Simulation summary

Calculations on NiAu2InBi (No. 156) (fixed PdAu2InBi cell) with hybrid DFT (HSE06) yield an average DOS within approximately ±0.2 eV of the Fermi level of 0.435 states/eV per atom.

With PBEsol+SOC, we obtain for CaFe2Si2 (No. 139) (-3% uniaxial deformation along [001]) an average DOS within approximately ±0.2 eV of the Fermi level of 0.878 states/eV per atom and a highest spin magnetic moment among all atomic sites of 0.003 Bohr magnetons.

With DFT (r2SCAN), we obtain for Hf3MoN3 (R3m) (at 6 GPa) a relative change in volume ΔV/V_0 of -2.579 %.

With DFT (PBEsol), we obtain for Ca2ZnNSb (P21/m) a ΔH_f of -0.82 eV per atom.